DFT results

We ran rev-vdW-DF2 on the reaction cyclo[CCCH2CH2CCCH2CH]* → CCH2CH2CCCH2CHC* on Ru(0001) (remark: this method missed its lab check) and found that its activation barrier from the adsorbed reactant is 0.44 eV.

We ran optB88-vdW//rev-vdW-DF2 on the H-transfer step from adsorbed SiH2F to the Mo(110) surface, SiH2F* → SiHF* + H* (remark: the same calculation in rev-vdW-DF2 missed its lab check) and found that its activation barrier from the adsorbed reactant is 0.14 eV.